Formula, Space group, System, Method, Remark, Calculated minimum direct band gap [eV]
NaBaP, P-62m, -, GW (G₀W₀@PBEsol), -, 1.517
HfRuCoAl, F-43m, -, HSE06, doubtful, 0.570
Cs2KRbCa4Sb4, I4mm, uniaxial [100] strain of -1.5%, HSE06, -, 2.242
Ba2ZrTiN4, P4mm, -1.2% biaxial strain in the (001) plane, DD-RSH-CAM, -, 2.414
In3NbS4, I-43m, -, MGGAC, -, 2.224
MgCd3S2Se2, R3m, pressure: 3 GPa, HSE06, -, 1.916
GaAl2PBi2, Imm2, -, HSE06, -, 0.196
InAl2P3, I-4m2, on the lattice of InAl2As3, DD-r²SCANH, -, 2.382
ScIn2YN4, R3m, -, HSE06, -, 2.518
Sc2InAlN4, P3m1, at 4 GPa, r²SCAN, doubtful: the cell's symmetry or starting geometry may have kept it from a lower structure, 2.213
Ga6AlAs7, I-4m2, -, GW (G₀W₀@r²SCAN), -, 1.616
rubidium tellurite (Rb2TeO3), P321, -0.75% biaxial strain parallel to (0001), r²SCAN-L, -, 3.740